When the point defect Ni_V in CaV2O4 (Cmcm, no. 63) (sublattice concentration 1/12) is calculated with r²SCAN+rVV10, the electronic DOS in a window of about ±0.4 eV centered on the Fermi energy is 0.332 states/eV per atom, the spin polarization ratio near the Fermi energy is 99.83 %, the total spin moment ms of the cell is 23 μB and the largest atomic spin magnetic moment is 1.660 μB.
When Sc3Ru2Cu (P4/mmm, no. 123) is calculated with PBEsol, the electronic DOS in a window of about ±0.4 eV centered on the Fermi energy is 0.540 states/eV per atom.
We ran rVV10 on Sn4Se3STe4 (Cm, no. 8) and found that its electronic DOS in a window of about ±0.4 eV centered on the Fermi energy is 0.291 states/eV per atom and its mixing energy relative to SnSTe and SnSeTe in the P21/m structure is 0.603 meV per atom.
When the point defect Hf_Sc in ScAs (P6_3/mmc, no. 194) (sublattice concentration 1/16) is calculated with r²SCAN, the electronic DOS in a window of about ±0.4 eV centered on the Fermi energy is 0.219 states/eV per atom.
We ran r²SCAN on Mn3V2PtC2 (Cm) (remark: doubtful) and found that its electronic DOS in a window of about ±0.4 eV centered on the Fermi energy is 0.625 states/eV per atom, its spin polarization ratio near the Fermi energy is 2.70 %, its G_Hill is 103.5 GPa, its aggregate Young's modulus Y (VRH) is 237.8 GPa, its largest atomic spin magnetic moment is 2.770 μB and its VRH Poisson's ratio is 0.149.
When La2Cr2CSi2 (I4/mmm, no. 139) is calculated with PBEsol, the electronic DOS in a window of about ±0.4 eV centered on the Fermi energy is 0.891 states/eV per atom.
We ran optB88-vdW on RuRhAl2 (Fm-3m, no. 225) (remark: doubtful) and found that its electronic DOS in a window of about ±0.4 eV centered on the Fermi energy is 0.385 states/eV per atom.
We ran LAK on Sr3CaAl8 (P3m1, no. 156) and found that its electronic DOS in a window of about ±0.4 eV centered on the Fermi energy is 0.442 states/eV per atom.
We ran HSE06 on the neutral point defect As_i in Sc3CAs (Cmcm, no. 63) (30 atoms per supercell) and found that its electronic DOS in a window of about ±0.4 eV centered on the Fermi energy is 0.454 states/eV per atom.
When Sc6ZrS8 (Fm-3m, no. 225) is calculated with PBEsol, the electronic DOS in a window of about ±0.4 eV centered on the Fermi energy is 0.470 states/eV per atom.
We ran PBEsol on the point defect Ge_Si in UNi2Si2 (Fmmm, no. 69) (sublattice concentration 1/12) and found that its electronic DOS in a window of about ±0.4 eV centered on the Fermi energy is 1.531 states/eV per atom, its spin polarization ratio near the Fermi energy is 0.57 %, its total spin moment ms of the cell is 0.221 μB and its largest atomic spin magnetic moment is 1.601 μB.
When the point defect Ru_Mn in C38-type MnAlGe (sublattice concentration 1/8) is calculated with r²SCAN, the electronic DOS in a window of about ±0.4 eV centered on the Fermi energy is 0.389 states/eV per atom, the spin polarization ratio near the Fermi energy is 11.97 %, the total spin moment ms of the cell is 17.42 μB and the largest atomic spin magnetic moment is 2.790 μB.
We ran LDA on the neutral point defect Ta_i in HfTaSSe3 (P3m1, no. 156) (24 atoms per supercell) and found that its electronic DOS in a window of about ±0.4 eV centered on the Fermi energy is 0.486 states/eV per atom.
We ran vdW-DF3-opt2 on V11Mo (Immm, no. 71) and found that its electronic DOS in a window of about ±0.4 eV centered on the Fermi energy is 1.546 states/eV per atom.
When Zn substituting for Ir in NbIr3 (Pm-3m) (1 in 24) is calculated with HSE06, the electronic DOS in a window of about ±0.4 eV centered on the Fermi energy is 0.282 states/eV per atom.
When the neutral point defect V_Ag in Ba2AgZn4Ge3 (P-4m2, no. 115) (40 atoms per supercell) is calculated with r²SCAN+SOC, the electronic DOS in a window of about ±0.4 eV centered on the Fermi energy is 0.279 states/eV per atom.
When the neutral point defect V_O in RaPtBiO6 (P312, no. 149) (27 atoms per supercell) is calculated with PBEsol (remark: doubtful: the cell isn't fully relaxed), the electronic DOS in a window of about ±0.4 eV centered on the Fermi energy is 0.508 states/eV per atom.
When TiPdAu6 (C2/m) is calculated with HISS, the electronic DOS in a window of about ±0.4 eV centered on the Fermi energy is 0.375 states/eV per atom.
When the neutral point defect Y_i in Y3Sb (P1, no. 1) (32 atoms per supercell) is calculated with PBEsol, the electronic DOS in a window of about ±0.4 eV centered on the Fermi energy is 1.168 states/eV per atom.
We ran PBEsol on the point defect Zn_Au in La3AuGa3Ge2 (P31m, no. 157) (sublattice concentration 1/6) and found that its electronic DOS in a window of about ±0.4 eV centered on the Fermi energy is 0.460 states/eV per atom.
When the point defect Al_In (next to 3 Cu and 7 Ni) in Ni5Cu3In4 (P2/m, no. 10) (sublattice concentration 1/8) is calculated with r²SCAN, the electronic DOS in a window of about ±0.4 eV centered on the Fermi energy is 0.497 states/eV per atom.
We ran r²SCAN on the point defect Co_Ni (next to 8 Fe and 4 Mn) in Mn3Fe6PdNi2 (P4mm, no. 99) (sublattice concentration 1/8) and found that its electronic DOS in a window of about ±0.4 eV centered on the Fermi energy is 0.634 states/eV per atom, its spin polarization ratio near the Fermi energy is -52.78 %, its total spin moment ms of the cell is 120.8 μB and its largest atomic spin magnetic moment is 3.652 μB.
We ran SOGGA on the neutral point defect Ag_Au in SrAu3Ag2 (P6/mmm, no. 191) (36 atoms per supercell) and found that its electronic DOS in a window of about ±0.4 eV centered on the Fermi energy is 0.383 states/eV per atom.
When a neutral B vacancy in In2AlBSb4 (P1) (32-atom cell) is calculated with N12, the electronic DOS in a window of about ±0.4 eV centered on the Fermi energy is 0.178 states/eV per atom.